r2SCAN+rVV10//rev-vdW-DF2 gives the reaction Hf(N(CH3)2)2(NH)* → Hf(N(CH3)2)2* + NH* on Hf/N-terminated HfN(100) (remark: this method puts whole depositions too far uphill; the program warned about an electronic state) a reaction energy at infinite separation of the adsorbed species of 1.56 eV.
rev-vdW-DF2//r2SCAN+rVV10 gives the reaction nPrCOOH → C4H7O2* + H* (by O-H scission; nPrCOOH = butanoic acid) on amorphous Al$_{2}$O$_{3}$ film surface with an areal OH density of 7.2/nm² (1.11 nm² of surface per supercell) (remark: not checked against measurements; one patch of a glass that a learned potential made; the slab has a lower form) an annealed-surface reaction energy, separated reactants to adsorbed products of -1.35 eV.
optB88-vdW//rev-vdW-DF2 gives the Mo(CH$_{2}$CHCH$_{2}$)$_{3}$* fragmentation step giving Mo(CH$_{2}$CHCH$_{2}$)$_{2}$* + CH$_{2}$CHCH$_{2}$* on an Mo(110) slab (remark: this method puts whole depositions too far uphill) a reaction energy at infinite separation of the adsorbed species of -1.13 eV.
r2SCAN+rVV10 predicts that the reaction OH* + BuSH → SBu* + H2O (BuSH = butanethiol) on O-covered TiN(111) (1 ML O in the sites the next N layer would occupy), 1/3 of the O carrying H (0.93 nm² of surface per supercell) (remark: not checked against measurements) has an energy of the separated products relative to the separated reactants of 0.30 eV.